DFT results

- PdSb₂(100)/TbVO₄(110) junction: r2SCAN+rVV10 shortest distance across 2.22 Å, interface dipole -0.15 eV
- ThOTe(001) deposited on ThOS(001): r2SCAN+rVV10 with HSE06 band edges valence offset (film less substrate) 1.21 eV, conduction offset (film less substrate) -0.10 eV
- C2/m AlWO4(20-1) on I-42d AgAlSe2(101): r2SCAN+rVV10 with HSE06 band edges valence offset (film less substrate) -1.89 eV, conduction offset (film less substrate) -1.87 eV
- AlAs/Ga₀.₅In₀.₅P heterojunction on GaAs(001): HSE06 + SOC electron barrier from the first layer into the second 0.053 eV, hole barrier from the first layer into the second -0.084 eV, calculated first layer's gap 1.971 eV, calculated second layer's gap 1.940 eV
- BaPd(111)/MoO₃(100) junction: r2SCAN+rVV10 (remark: this method failed a lab check: work of separation) work of separation 2.72 J/m²
- cubic CdS(110) deposited on Cu₂O(110): r2SCAN+rVV10 with HSE06 band edges valence offset (film less substrate) -0.82 eV, conduction offset (film less substrate) -0.66 eV
- SiO₂(101) (P4₁2₁2)/graphene junction: r2SCAN+rVV10 (remark: this method missed its lab check) static permittivity of the film's bulk crystal along the normal 4.01, electronic permittivity of the film's bulk crystal along the normal 2.25
- HfB2 on AlGaAs2(001): r2SCAN with HSE06 band edges (remark: this method failed a lab check: a barrier's change between two contacts on one III–V crystal; this method failed a lab check: a barrier's change between two nitrides or other such compounds on Si or Ge) electron barrier 0.59 eV, hole barrier 1.15 eV
- LiBr(100)/ZnGa₂Te₄(100) junction: r2SCAN+rVV10 work of separation 0.12 J/m², shortest distance across 3.68 Å, interface dipole 0.11 eV
- P-62m TaN(10-10) on P3121 BaZnO2(0001): r2SCAN+rVV10 (remark: this method failed a lab check: work of separation) work of separation 3.43 J/m²
- interface between Pt₃Sn(111) and Y₂Si₂O₇(110): r2SCAN+rVV10 with HSE06 band edges electron barrier 3.34 eV
- bilayer CaThBr6: r2SCAN+rVV10 work of separation 0.347 J/m², shear stiffness 43.4 GPa/nm, gap between the layers' outermost nuclei 1.658 Å
- Nb₃B₄(001)/NaErS₂(0001) junction: r2SCAN+rVV10 (remark: this method failed a lab check: work of separation) work of separation 0.75 J/m²
- R-3m RbErS2(0001) on Pa-3 MgTe2(110): r2SCAN+rVV10 work of separation 0.35 J/m², shortest distance across 3.54 Å, interface dipole -3.27 eV
- Ga substituting for Si at the interface between Ti₃SiC₂(0001) and 4H-SiC(0001), sheet concentration of 0.76×10¹⁴ atoms/cm²: r2SCAN (remark: an idealized interface; this method failed its lab check on Si and Ge) shift of the electron barrier (doped less clean) 0.11 eV
- AlGaN₂(0001̄) with a Sr overlayer: r2SCAN with HSE06 band edges (remark: this method failed its lab check) electron barrier 2.62 eV, hole barrier 1.57 eV
- interface between Cu(111) and LaGaO₃(120): r2SCAN+rVV10 (remark: this method failed a lab check: a work of adhesion's change between two substrates) work of separation 1.08 J/m², work of adhesion (at most twice the metal's surface energy) 1.08 J/m², contact angle 115 degrees
- amorphous La₀.₉Y₀.₁O₁.₀₉N₀.₂₇/4H-SiC heterojunction: r2SCAN (remark: a learned potential made the glass) insulator density 5.736 g/cm³, insulator's optical permittivity 4.668
- WS₂/PdSe₂ heterobilayer: r2SCAN+rVV10 with HSE06 band edges electron barrier from the lower sheet into the upper -0.057 eV
- amorphous ZrO₂ covered by crystalline Ta₃Ni, with 2 O/nm² at the interface: r2SCAN (remark: a learned potential made the glass) work function of the parted electrode 4.326 eV, unrelaxed work of separation 3.909 J/m²
- Cs(100)/RbNdO₂(0001) junction: r2SCAN+rVV10 shortest distance across 2.87 Å, interface dipole 3.53 eV
- cubic CdSe(110) deposited on Gd₃Ga₅O₁₂(110): r2SCAN+rVV10 with HSE06 band edges (remark: 4f levels left out) valence offset (film less substrate) 2.13 eV, conduction offset (film less substrate) -1.68 eV
- Ta2Si on Si(111), with segregated Be: r2SCAN with HSE06 band edges (remark: this method failed its lab check) electron barrier 0.48 eV, hole barrier 0.64 eV
- polar orthorhombic ZrO₂(100)/NiSi(001) junction: r2SCAN+rVV10 (remark: an idealized interface; this method failed its lab check) inverse interface capacitance with relaxed ions 0.4 m²/F, added equivalent oxide thickness with relaxed ions 0.2 Å